hydroxylated α-cristobalite SiO$_{2}$(101) (single silanols, 4.9 OH/nm²), reaction O-AlMe(OiPr)* + H2O → O-AlMe(OH)* + iPrOH (co-reactant's ligand exchange; following O-H* + AlMe2(OiPr) → O-AlMe(OiPr)* + CH4; the grafted Al is bonded to one O and one OH of the surface), periodic cell with a 1.63 nm² cross section; HSE06-D3(BJ)//r2SCAN+rVV10 with a CCSD(T) cluster correction (remark: not checked against measurements; includes a rearrangement of the surface); adsorption energy E$_{ads}$ of the reactant (negative = exothermic) -0.95 eV